Simulation summary

Task: estimate the r2SCAN meta-GGA result for diffusion of the pair of substitutional Cl and a vacancy on Al sites along the (112)[1-10] symmetric tilt grain boundary in θ-CuAl2 (remark: not checked against measurements; a path might leave an antisite behind; a lower path may exist).
Answer: barrier height for diffusive migration along [1-10] 1.64 eV, barrier height for diffusive migration along [11-1] 1.46 eV, excess migration barrier over bulk for the easiest direction 0.24 eV and migration barrier in the easiest direction minus the bulk's, plus the segregation energy -0.75 eV

Q: What does r2SCAN meta-GGA give for zinc sulfide (ZnS) (space group No. 216) (tensile loading in the [100] direction, uniaxial stress state)?
A: The lateral strain ε<sub>lat</sub> parallel to [010] at 15% axial extension is -4.7 %, the lateral strain ε<sub>lat</sub> parallel to [010] at 17.5% axial extension is -5.2 %, the lateral strain ε<sub>lat</sub> parallel to [010] at 20% axial extension is -5.7 %, the lateral strain ε<sub>lat</sub> parallel to [010] at 22.5% axial extension is -6.2 %, the lateral strain ε<sub>lat</sub> parallel to [010] at 25% axial extension is -6.6 % and the lateral strain ε<sub>lat</sub> parallel to [010] at 27.5% axial extension is -6.9 %.

Q: What does DD-r2SCAN give for Hf on Al's site next to a vacancy of N in wurtzite AlN (space group P63mc) (net spin 1 μB at charge +1 and 2 μB at charge 0)?
A: The transition level ε(+1/0) measured from the VBM is 3.81 eV and the transition level ε(+1/0) measured down from the CBM is 2.84 eV.

Task: estimate the LAK on r2SCAN geometries result for a Zn atom (with a share of the trapped electrons; neighbours O at 1.93, 2.02 and 2.14 Å; nearest metal Zn at 2.36 Å; 4.3 Å from the defect) at interstitial H (charge -1; as a hydroxyl; nearest metals Zn at 2.3 Å, In at 2.5 Å, Ga at 2.8 Å, In at 3.0 Å and Zn at 3.2 Å) in a-InGaZnO (In:Ga:Zn = 5:1:6) (remark: such values missed their lab check; a learned potential made the glass; it may ionize in a larger cell; metals trap two of the electrons, and in HSE06 such forms are almost never as stable as charge +1; includes a lasting rearrangement of the glass).
Answer: nuclear quadrupole coupling constant C_Q of ⁶⁷Zn -21.0 MHz and quadrupole asymmetry parameter η 0.85